orthorhombic InMgNi [Fddd], (0 1 0) face, no spin by DFT (PBEsol) → surface energy 1.26 J/m^2
tetragonal Ca2P3Pt7V [I-4m2], (1 0 1) face by r2SCAN meta-GGA → surface energy 1.45 J/m^2
tetragonal GeLiZr [P4/nmm], (1 1 0) face by r2SCAN meta-GGA → surface energy 1.14 J/m^2
orthorhombic Nb2Ta3Ti [Cmmm], (1 0 0) face by DFT (PBEsol) → surface energy 2.37 J/m^2
triclinic Ag4Al8Cu4SeTe15 [P1], (2 -1 0) face by r2SCAN meta-GGA → surface energy 0.35 J/m^2
rhombohedral Ge4Se3Te [R3m], (10-14) face by r2SCAN+rVV10 → surface energy 0.33 J/m^2
trigonal CV2 [P-3m1], (01-12) face by DFT (PBEsol) → surface energy 2.99 J/m^2
orthorhombic CrIr4V3 [Cmmm], (2 2 1) face by r2SCAN meta-GGA → surface energy 2.38 J/m^2
NdGaO3 [Pnma], (120) surface by r2SCAN meta-GGA → surface energy 1.44 J/m^2
MgSi2B2O8 [P-1], (100) surface by r2SCAN+rVV10 → surface energy 0.49 J/m^2
Ag2TeSe3 [Cc], (11-1) surface by r2SCAN+rVV10 → surface energy 0.46 J/m^2
rhombohedral F6InSc [R-3], (01-12) face by r2SCAN meta-GGA (remark: may be polar) → surface energy 1.73 J/m^2
orthorhombic GeIrY [Pnma], (2 0 1) face by r2SCAN+rVV10 → surface energy 1.75 J/m^2
AlB2-type CaGa2 [P6/mmm], (10-11) surface by r2SCAN meta-GGA → surface energy 0.85 J/m^2
HfNiRh2 [P4/mmm], (212) surface by r2SCAN meta-GGA → surface energy 2.45 J/m^2
rhombohedral As2Ba3Pd [R-3m], (01-12) face by r2SCAN meta-GGA → surface energy 0.48 J/m^2
orthorhombic BiInS2 [Cmcm], (3 0 1) face by r2SCAN+rVV10 → surface energy 0.30 J/m^2
NTi, (1 0 0) face by r2SCAN+rVV10 → surface energy 1.82 J/m^2
CsDyZnO3 [Cmcm], (170) surface by r2SCAN meta-GGA (remark: perhaps lowered by a distortion) → surface energy 0.46 J/m^2
orthorhombic B3La2Na3O9 [Amm2], (1 2 2) face by r2SCAN meta-GGA → surface energy 0.85 J/m^2
rhombohedral Ca7O38SnTa12 [R3], (10-11) face by r2SCAN meta-GGA → surface energy 0.95 J/m^2
orthorhombic C2PbZr4 [Cmcm], (1 3 0) face by r2SCAN+rVV10 → surface energy 1.69 J/m^2
monoclinic LaMnNbO6Sr [Pc], (1 1 -3) face by r2SCAN meta-GGA → surface energy 1.14 J/m^2
NaGaCl4 [P212121], (011) surface by r2SCAN meta-GGA → surface energy 0.10 J/m^2